Simulation summary

crystal & space group & system & functional & remark & result \\
\hline
V$_2$CSi & P6$_3$/mmc & - & LAK & - & density of states within about 0.4 eV of the Fermi energy 0.484 states/eV per atom \\
In$_6$GaPAs$_6$ & R3m & neutral oxygen in an interstitial position (O$_{\mathrm{i}}$), 42-atom supercell, referenced to the pure elements & HSE & doubtful: it includes the strain energy of another functional's geometry & formation energy -0.67 eV \\
Ag3NO3Se & R3c & Au substituting for Ag, 1 in 12 & DD-r2SCANH & - & theoretical widest DOS gap near the Fermi level E$_F$ 2.340 eV; theoretical energy gap between occupied and unoccupied states 2.340 eV \\
Zr8Sn & I4/mmm & (110) surface, 6.8 Å film & r²SCAN & - & workfunction 3.91 eV \\
Zn$_6$InGa$_8$ & R$\bar{3}$ & neutral missing zinc atom (v$_{\mathrm{Zn}}$), 30-atom supercell, referenced to the pure elements & HSE & doubtful: it includes the strain energy of another functional's geometry & formation energy 0.10 eV \\
Zr$_4$FeGa (110) surface & P4/mcc & d$_{slab}$ = 13.7 Å & HSE & - & density of states within about 0.2 eV of the Fermi energy 0.649 states/eV per atom \\
Sr$_4$Mg$_5$La & P4/mmm & - & GGA-PBEsol & - & bulk modulus B$_0$ 24 GPa \\
Au$_4$AgCu$_2$ & Pbam & palladium at the gold position (Pd$_{\mathrm{Au}}$) (12-fold site), 1-in-16 replacement & MS-PBEl & doubtful: it includes the strain energy of another functional's geometry & substitutional energy -0.13 eV \\